GGA-PBEsol run on sanmartinite (ZnWO4), +1.5% shear strain between [100] and [010] finished: electron effective mass m* = 1.38 mₑ
GGA-PBEsol run on PbSi2C2Sn [Imm2, #44] finished: E_form = 0.2 eV/atom
SevenNet-l3i5 (machine-learned potential) run on hcp Pt [P63/mmc] finished: energy relative to the face-centred cubic (fcc) structure = 31.99 meV/atom
optB88-vdW run on Nb4AlTe8 [F-43m, #216], -1.5% biaxial strain in the (111) plane finished: atomic volume = 28 Å³ per atom
MACE-MPA-0 (machine-learned potential) run on HfSnO4 [P-4m2] finished: atomic volume = 12 Å³ per atom
PBE+D3(BJ) run on TiSn2S5Se [P3m1], +0.75% uniaxial strain along [0001] finished: E_strained − E_unstrained = -0.020 meV/atom, uniaxial stress σ (positive in tension) = 0.228 GPa
GFN1-xTB (tight binding) run on In2Ga3AlN6 [Cm, #8], -1.5% biaxial strain in the (001) plane finished: E_strained − E_unstrained = 2.965 meV/atom, half-trace of the in-plane stress tensor (compression negative) = -2.278 GPa
SevenNet-0 (machine-learned potential) run on SnCd2SeTe2 [Imm2, #44] finished: E_form = -0.4 eV/atom